Calculated properties

Q: What does DFT (r2SCAN) give for Na on Mg's site in MgZnO2 [Pmc21] (an ordered alloy)?
A: The Q_Bader(Na), q = -1 is 0.85 e.

Task: estimate the DFT (r2SCAN) result for a Na substitutional on Nb (Na_Nb) in B-Nb2O5 [C2/c] (remark: this charge state isn't settled).
Answer: Q_Bader(Na), q = +4 0.90 e and Q_Bader(Na), q = +1 0.88 e

Q: What does r2SCAN+rVV10 give for a Na substitutional on Zn (Na_Zn) in ordered Mg0.5Zn0.5Se [P-4m2] (atomically ordered alloy)?
A: The Q_Bader(Na), q = -1 is 0.82 e.

Q: What does r2SCAN+rVV10 give for a Na substitutional on Cd (Na_Cd) in ordered Mg0.75Cd0.25Te [P-43m] (atomically ordered alloy)?
A: The Q_Bader(Na), q = -1 is 0.82 e.